First-principles data

Crystal	Space group	Case	Theory	Remark	Result
C-type lutetium pyrosilicate	-	Ta_Lu defect, with 25% tantalum	r2SCAN+D3(BJ)-ATM	-	M_tot per cell 2 μ_B; largest atomic spin magnetic moment 1.032 μ_B
La4 O12 Ti3	R-3	P_O defect (4-fold site), 1 in every 24 substituted	DFT-r2SCAN	-	M_tot per cell 1 μ_B; largest atomic spin magnetic moment 0.529 μ_B
RaSr3S4	Cmmm	neutral Ra vacancy, 32-atom cell	DFT-r2SCAN	-	M_tot per cell 1.98 μ_B; largest atomic spin magnetic moment 0.254 μ_B
Br4 F2 Os1 Rb2	C2/m	vanadium at the osmium position, 1 in every 4 substituted	r2SCAN+D3(BJ)-ATM	-	M_tot per cell 7 μ_B; largest atomic spin magnetic moment 1.146 μ_B
Cd1 Cs2 S2	Ibam	V_Cd× defect, cell size N_atoms = 50	DFT-r2SCAN	-	M_tot per cell 2 μ_B; largest atomic spin magnetic moment 0.262 μ_B
barium bismuthate	R3	Sn_Bi defect (site 2 of 2), 1 in every 8 substituted	mBEEF	-	M_tot per cell 1 μ_B; largest atomic spin magnetic moment 0.181 μ_B
As4 Ga7 N3	R3	V_Ga× defect (site 1 of 3), cell size N_atoms = 42	DFT-r2SCAN	doubtful	M_tot per cell 1.075 μ_B
germanium difluoride	P2₁2₁2₁	Bi_Ge defect, 1 in every 8 substituted	rVV10	-	M_tot per cell 1 μ_B; largest atomic spin magnetic moment 0.259 μ_B
K2FeO6I	Fm-3m	neutral O vacancy, 40-atom cell	rVV10	not the ground state; doubtful: the moment doesn't fit the electron count, so bands are partly filled on this k-mesh	M_tot per cell 19.54 μ_B; largest atomic spin magnetic moment 3.879 μ_B
bismuth niobate	I4₁/a	V_Nb× defect, cell size N_atoms = 24	DFT-PBEsol	doubtful	M_tot per cell 0.159 μ_B; largest atomic spin magnetic moment 0.014 μ_B
ordered Mg₂Si₀.₂₅Ge₀.₇₅	Pm-3m	Geᵢ× defect, cell size N_atoms = 24	DFT-HSE06	doubtful	M_tot per cell 0.252 μ_B; largest atomic spin magnetic moment 0.024 μ_B
TlCr5S8	C2/m	neutral Cr vacancy (site 1 of 3), 28-atom cell	OFR2	not the ground state	M_tot per cell 24 μ_B; largest atomic spin magnetic moment 2.926 μ_B
Al2 N3 Sc1	Cm	V_N× defect (site 1 of 6), cell size N_atoms = 36	DFT-PBEsol	-	M_tot per cell 1 μ_B; largest atomic spin magnetic moment 0.082 μ_B
L12 Ni3Fe	Pm-3m	Hf substituting for Ni, 1 in 24	optB88-vdW	doubtful	M_tot per cell 35.3 μ_B
F6 Ga1 Na1 Sn1	P312	V_F× defect, cell size N_atoms = 27	r2SCAN+rVV10	-	M_tot per cell 1 μ_B; largest atomic spin magnetic moment 0.172 μ_B
RbCuCl3	C2/c	neutral Rb vacancy, 40-atom cell	r2SCAN+D3(BJ)	doubtful: the moment doesn't fit the electron count, so bands are partly filled on this k-mesh	M_tot per cell 7.726 μ_B; largest atomic spin magnetic moment 0.669 μ_B